Calculated properties

When the removal of one surface atom as AlF3(g) on AlN(0001), with three F for every four top Al atoms, after replacing 3.0 N per nm² by 3 F each (1.00 nm² cell) is calculated with rev-vdW-DF2//r2SCAN+rVV10 (remark: not checked against measurements; a rebuilt layer, which a real surface needn't reach; an upper bound; the polar slab has an unscreened field), the energy required for removal at the least strongly held site found, any ligands being taken from the surface is 2.36 eV.
When diamond (Fd-3m) with 3.12% of the C atoms replaced by In (5.5×10²¹ cm⁻³) (periodic neutral impurities, r2SCAN lattice of the undoped host, spin-orbit coupling neglected) is calculated with HSE06 on r2SCAN geometries (remark: not checked against measurements; its carriers are neither clearly free nor bound), the change in CBM energy due to doping, with the host atom cores as reference is 0.189 eV, the unfolded weight at the conduction band edge Ec is 77 % and the percentage contribution of indium to the conduction band minimum (CBM) is 6.7 %.
When NiCp2 adsorbed on bare Mo(110) (coverage 0.89 per nm², intact) is calculated with r2SCAN+rVV10 (remark: partly dissociated, with a bond stretched by over 18%; at best metastable, as a reacted form is lower in r2SCAN+rVV10), the largest adsorption-induced change in Ni-C bond length is 2.271 Å, the largest change in C-C bond length on adsorption is 0.096 Å and the largest adsorption-induced change in C-H bond length is 0.043 Å.
When an O atom (bonded to 2 Ga and 1 Zn at 1.87 to 2.00 Å) in amorphous 2:3:1 indium-gallium-zinc oxide (undefected host, quenched structure no. 8) is calculated with LAK on r2SCAN geometries (remark: such values missed their lab check; a learned potential made the glass), the ¹⁷O quadrupolar coupling constant C_Q is 5.72 MHz.
When an O atom (bonded to 1 Ga and 3 Zn; to 1 Ga and 2 Zn without the defect; 3.25 Å from the defect) at an O vacancy with one H 2.2 Å away (charge -1; as H on metal; the missing O was bonded to 2 Ga and 2 Zn; the metals nearest to the vacant site are Ga at 1.4 Å, Ga at 1.6 Å, Zn at 2.1 Å, Zn at 2.6 Å and Zn at 2.7 Å) in amorphous Ga-Zn oxide (Ga:Zn = 1:1) is calculated with LAK on r2SCAN geometries (remark: such values missed their lab check; a learned potential made the glass; metals trap two of the electrons), the ¹⁷O quadrupolar coupling constant C_Q is 2.86 MHz.
We ran harmonic transition-state theory on optB88-vdW//rev-vdW-DF2 on the reaction IrCl(CO)3* → IrCl(CO)2* + CO* on Si-terminated IrSi(011) (axes b < a < c) precovered with 7.6 Cl per nm² (1.57 nm² surface supercell) (remark: the same calculation in rev-vdW-DF2 missed its lab check on clean surfaces' barriers; the layer rearranges into a higher form than its reference, and a lower one may exist; may be too fast, as any rise to the separated fragments isn't counted) and found that its log10 of the reactive uptake coefficient at 300 °C, excluding site blocking by the layer is -6.0.
We ran GGA-PBEsol on a single In adatom at an A step (with a square microfacet) of Zn(0001) (remark: the same calculation in r2SCAN+rVV10 missed its lab check on metal adatoms) and found that its Ead at the lower side of the step edge (isolated-atom reference, negative = stable) is -2.721 eV.
We ran LAK on r2SCAN geometries on heavily Ti-doped ZnO (P6₃mc) at a doping level of 5.9×10²⁰ cm⁻³ (1.39% of Zn replaced) (periodic neutral impurities, r2SCAN lattice of the undoped host, spin-orbit coupling neglected) (remark: not checked against measurements) and found that its mean energy of the second-lowest Ti d level in the conduction band above the valence band edge is 2.95 eV, its E_min − E_VBM of the second-lowest Ti d level in the conduction band is 2.94 eV, its maximum energy of the second-lowest Ti d level within the conduction band above the VBM is 3.01 eV, its filling of the second-lowest Ti d level in the conduction band is 0.0 % and its Ti weight of the second-lowest Ti d level in the CB is 79 %.